1. hafnium metal (Hf) [#194], substitutional Cd solute on the Hf site at the (0001) deformation fault (I2): PBEsol on r2SCAN geometries (remark: not checked against measurements) segregation energy (on the site nearest the fault plane, negative if bound) -0.296 eV
2. amorphous InGaZnO₄ generated with a cooling rate of 3 K/ps, O atom (bonded to 1 Ga and 2 Zn at 1.79 to 1.95 Å), defect-free quenched configuration #4: LAK on r2SCAN geometries (remark: such values missed their lab check; a learned potential made the glass) quadrupole coupling C_Q of ¹⁷O 3.26 MHz
3. Fd-3m Ge_(1−x)As_x with x = 0.463% (2.0×10²⁰ substitutional As atoms per cm³), non-SOC calculation, ordered array of neutral impurities, host at its undoped r2SCAN lattice constants, conduction band edge defined at L: r2SCAN (remark: not checked against measurements) number of free electrons per dopant 1
4. SiH3(NEt2) adsorbed on bare Si(100), with buckled dimers (p(2×2)), adsorbed as the whole molecule, 0.85 per square nanometre: r2SCAN+rVV10 (remark: at best metastable, as a reacted form is lower in r2SCAN+rVV10) net Bader charge on the adsorbate -0.16 e, vacuum level shift on adsorption -1.20 eV
5. gaseous IrBr, name: iridium monobromide: ωB97X-D3(BJ) Ir-Br distance 2.308 Å
6. Li₂AuIn [#216]: r2SCAN + Boltzmann transport with electron-phonon scattering (remark: this method missed its lab check) phonon-limited resistivity at 295 K 8.94 μΩ cm, electron mean free path at 295 K, as ρλ over the phonon-limited resistivity 11.0 nm
7. Ru₂Si [#62], stoichiometric composition: r2SCAN + transition-state theory with r2SCAN vibrations (remark: this method missed its lab check on diffusion in compounds; a lower path may exist) Arrhenius activation energy at 300 °C of the net-transport (not tracer) diffusivity of Si (along c) 3.76 eV, log10 of the net-transport (not tracer) diffusivity of Si in cm²/s at 100 °C (along c) -50.9, log10 of the net-transport (not tracer) diffusivity of Si in cm²/s at 300 °C (along c) -33.2, log10 of the net-transport (not tracer) diffusivity of Si in cm²/s at 400 °C (along c) -28.3, prefactor of the net-transport (not tracer) diffusivity of Si (along c) 0.7 cm²/s, activation volume of the net-transport (not tracer) diffusivity of Si (along c) 0.90 atomic volumes
8. *CH₂NH → *CH₂N + *H over Ni(111): rev-vdW-DF2 (remark: not checked against measurements) reaction energy (each species adsorbed separately) -0.52 eV
9. H abstraction from adsorbed cyclo[CH₂CH₂CH₂CH₂CH₂] giving adsorbed cyclo[CH₂CH₂CH₂CH₂CH] and adsorbed H on Al-terminated θ-CuAl₂(001): rev-vdW-DF2 C-H distance in the transition state (breaking bond) 1.51 Å, magnitude of the transition state's imaginary frequency (rigid slab) 1264 cm-1, net Bader charge on the adsorbate in the transition state -0.92 e, zero-point correction to the forward barrier -0.16 eV
10. aqueous cleavage of the Sn-O bond of Sn(OH)3-OIn(OH)2(H2O) (a cluster model of an oxide of In, Ga, Zn or Sn, such as IGZO or ITO) by OH⁻, extra explicit H2O: 3, etchant: 1 mol/L, reaction type: hydrolysis: ωB97M-V/C-PCM//B3LYP-D4 (remark: this method missed its lab check; the change with temperature is unreliable; the metal has fewer neighbors than in many solids, so may react far more easily than its film; the metal may hold too few waters; ωB97M-V's barriers on metals are below measured ones; forms with a further bridge, which can be much lower, were left out) log10 of the Eyring rate per bond in s⁻¹ (80 °C, 1 mol/L of etchant) 5.7
11. Al(CH₃CH(CH₂)CH₃)2(Me-amd) adsorbate on the (Al,Sc)-terminated Al₃Sc(111) slab, Me-amd: N,N'-dimethylacetamidinate: rev-vdW-DF2 (remark: this method missed its lab check) adsorption energy (negative if bound) -1.59 eV, formation energy (against Al(s), CH4(g), NH3(g) and H2(g)) 6.85 eV
12. amorphous oxide with a metal composition of In:Ga:Zn = 3:1:2, O atom (bonded to 3 In and 1 Zn at 2.04 to 2.27 Å), defect-free quenched configuration #3: r2SCAN (remark: such values missed their lab check; a learned potential made the glass) quadrupole coupling C_Q of ¹⁷O 2.24 MHz, field-gradient asymmetry η 0.77
13. vapor-phase elimination of atomic F from ReF₂ to give ReF: PBE0-D3(BJ)//ωB97X-D3(BJ) (remark: not checked against measurements; a ground state's spin is unsure) bond dissociation energy at 0 K 5.45 eV
14. wurtzite AlN [P63mc], interstitial Co, in the growth that favours it most, with chemical potentials relative to the elements of 0 eV for Co: r2SCAN with HSE06 band edges (remark: a lower state may be missing; not checked against measurements) formation energy with Fermi level at valence band top (charge +1) 2.24 eV, formation energy with Fermi level at valence band top (charge 0) 6.38 eV, formation energy with Fermi level at valence band top (charge -1) 11.01 eV, formation energy with Fermi level at valence band top (charge -2) 17.02 eV, formation energy with Fermi level in mid gap 5.04 eV
15. perovskite CaTiO₃:Sn (1 Sn_Ti per 8 f.u.), stress-free, space group P1, pseudocubic axes a ≤ b ≤ c: PBEsol on r2SCAN+rVV10 geometries (remark: not checked against measurements) mean Born effective charge of Ca along a 2.41 e, mean Born effective charge of Ca along b 2.46 e, mean Born effective charge of Ca along c 2.45 e, mean Born effective charge of Ti along a 6.72 e, mean Born effective charge of Ti along b 6.68 e, mean Born effective charge of Ti along c 6.60 e
16. YAl3N4 [Cm], Fe on Y's site, an ordered alloy: HSE06 (remark: less sure for a partly filled d or f shell; the host's gap may be too narrow; this method missed its lab check) transition level above valence band (+1/0) 0.67 eV, transition level below conduction band (+1/0) 3.07 eV, transition level above valence band (0/-1) 2.91 eV, transition level below conduction band (0/-1) 0.83 eV